## reaction chain-C6* → CCCCC* + C* on Al/Ir-terminated IrAl(110), chain-C6: a chain of bare carbon atoms
harmonic transition-state theory on optB88-vdW//rev-vdW-DF2 results
remark: the same calculation in rev-vdW-DF2 missed its lab check on barriers
log10(kf/s⁻¹) at 200 °C: -7.8
log10(kf/s⁻¹) at 300 °C: -4.2
log10(kf/s⁻¹) at 400 °C: -1.7
log₁₀(k_−1/s⁻¹), reverse step, per site with θ = 1 for each reacting adsorbate, T = 300 °C: 2.2

## the reaction RuOF4* + SiH3* → RuOF3* + SiH3F* on Ru(0001)
harmonic transition-state theory on r²SCAN+rVV10//rev-vdW-DF2 results
remark: the same calculation in rev-vdW-DF2 missed its lab check on barriers; only an estimate, as no saddle converged; a reactant or product has no intact minimum
log10 of the forward rate constant in site⁻¹ s⁻¹ at 200 °C and unit coverages: 5.7
log10 of the forward rate constant in site⁻¹ s⁻¹ at 300 °C and unit coverages: 7.0
log10 of the forward rate constant in site⁻¹ s⁻¹ at 400 °C and unit coverages: 7.9

## the reaction Ir(acac)2* → Ir(CH3C(O)CHC(CH2)O)(acac)* + H* on Si-terminated IrSi(011) (axes b < a < c), acac: acetylacetonate
harmonic transition-state theory on RPBE//rev-vdW-DF2 results
log10(kf/s⁻¹) at 200 °C: 5.3
log10(kf/s⁻¹) at 300 °C: 6.4
log10(kf/s⁻¹) at 400 °C: 7.2
log₁₀(k_−1/s⁻¹), reverse step, per site with θ = 1 for each reacting adsorbate, T = 300 °C: 12.1

## C6H6* dissociation to cyclo[CCHCHCHCHCH]* and H* over Ni(111)
harmonic transition-state theory on optB88-vdW//rev-vdW-DF2 results
remark: the same calculation in rev-vdW-DF2 missed its lab check on barriers
log10(kf/s⁻¹) at 200 °C: 1.1
log10(kf/s⁻¹) at 300 °C: 3.4
log10(kf/s⁻¹) at 400 °C: 5.0
log₁₀(k_−1/s⁻¹), reverse step, per site with θ = 1 for each reacting adsorbate, T = 300 °C: 9.2
base-10 logarithm of the reactive sticking coefficient at 300 °C: -0.1

## the reaction H2* + Cl* → HCl* + H* on Al-terminated Al3Ti(110)
harmonic transition-state theory on rev-vdW-DF2 results
remark: this method missed its lab check on barriers; DFT didn't follow the whole path
log10 of the forward rate constant in site⁻¹ s⁻¹ at 200 °C and unit coverages: -3.1
log10 of the forward rate constant in site⁻¹ s⁻¹ at 300 °C and unit coverages: -0.9
log10 of the forward rate constant in site⁻¹ s⁻¹ at 400 °C and unit coverages: 0.6
log₁₀(k_−1/s⁻¹), reverse step, per site with θ = 1 for each reacting adsorbate, T = 300 °C: 10.6

## AlCl2I(ads) → AlCl2(ads) + I(ads) on Al3Sc(111) with mixed Al/Sc termination
harmonic transition-state theory on RPBE//rev-vdW-DF2 results
log10(kf/s⁻¹) at 200 °C: 11.5
log10(kf/s⁻¹) at 300 °C: 11.7
log10(kf/s⁻¹) at 400 °C: 11.8
log₁₀(k_−1/s⁻¹), reverse step, per site with θ = 1 for each reacting adsorbate, T = 300 °C: 9.9
base-10 logarithm of the reactive sticking coefficient at 300 °C: 0.0

## the reaction WH2Cp2* → WH2(Cp)* + (Cp)* on W(110)
harmonic transition-state theory on RPBE//rev-vdW-DF2 results
remark: the barrier may be too low, as DFT didn't follow the whole path; the barrier may be far too high, as the path may not begin at the reactant's lowest pose; it probably has a faster way to split
log10(kf/s⁻¹) at 200 °C: 8.7
log10(kf/s⁻¹) at 300 °C: 9.4
log10(kf/s⁻¹) at 400 °C: 9.9
log₁₀(k_−1/s⁻¹), reverse step, per site with θ = 1 for each reacting adsorbate, T = 300 °C: 3.2
base-10 logarithm of the reactive sticking coefficient at 300 °C: 0.0

## Cl elimination from adsorbed cyclo[C(CH2CH3)(SiCl2)CHCHCHCH] to adsorbed cyclo[C(CH2CH3)(SiCl)CHCHCHCH] plus adsorbed Cl on the Si-terminated CoSi2(111) surface
harmonic transition-state theory on rev-vdW-DF2 results
remark: this method missed its lab check on barriers
log10(kf/s⁻¹) at 200 °C: 10.1
log10(kf/s⁻¹) at 300 °C: 10.7
log10(kf/s⁻¹) at 400 °C: 11.2
log₁₀(k_−1/s⁻¹), reverse step, per site with θ = 1 for each reacting adsorbate, T = 300 °C: 10.6

## the reaction Mo(NH3)F* → MoF* + NH3* on Mo/N-terminated β-Mo2N(001)
harmonic transition-state theory on r²SCAN+rVV10//rev-vdW-DF2 results
remark: the same calculation in rev-vdW-DF2 missed its lab check on barriers
log10(kf/s⁻¹) at 200 °C: 8.9
log10(kf/s⁻¹) at 300 °C: 9.5
log10(kf/s⁻¹) at 400 °C: 10.0

## the reaction RhCp(CO)2* → Rh(cyclo[CCHCHCHCH])(CO)2* + H* on Rh(111) precovered with 5.7 CO per nm², 1.57 nm² cell
harmonic transition-state theory on r²SCAN+rVV10//rev-vdW-DF2 results
remark: the same calculation in rev-vdW-DF2 missed its lab check on clean surfaces' barriers; the barrier may be too high, as the path starts above the reactants' lowest state; the slab's lower magnetic state isn't used
log10(kf/s⁻¹) at 200 °C: 7.0
log10(kf/s⁻¹) at 300 °C: 8.0
log10(kf/s⁻¹) at 400 °C: 8.7
log₁₀(k_−1/s⁻¹), reverse step, per site with θ = 1 for each reacting adsorbate, T = 300 °C: 1.1
log10 of the reactive sticking coefficient at 300 °C, neglecting site blocking by the layer: 0.0

## surface step BH3* + Cl* → BH2* + HCl* on an Mo(110) slab carrying 5.3 preadsorbed Cl atoms per nm², 1.12 nm² cell
harmonic transition-state theory on rev-vdW-DF2 results
remark: this method missed its lab check on clean surfaces' barriers; the layer rearranges into a higher form than its reference, and a lower one may exist
log10 of the forward rate constant in site⁻¹ s⁻¹ at 200 °C and unit coverages: -6.8
log10 of the forward rate constant in site⁻¹ s⁻¹ at 300 °C and unit coverages: -3.1
log10 of the forward rate constant in site⁻¹ s⁻¹ at 400 °C and unit coverages: -0.5

## the reaction SiF2I2* → SiFI2* + F* on Co/Si-terminated CoSi(100)
harmonic transition-state theory on rev-vdW-DF2 results
remark: this method missed its lab check on barriers; only an estimate, as no saddle converged
log10(kf/s⁻¹) at 200 °C: 6.7
log10(kf/s⁻¹) at 300 °C: 7.8
log10(kf/s⁻¹) at 400 °C: 8.5
log₁₀(k_−1/s⁻¹), reverse step, per site with θ = 1 for each reacting adsorbate, T = 300 °C: -2.2
base-10 logarithm of the reactive sticking coefficient at 300 °C: 0.0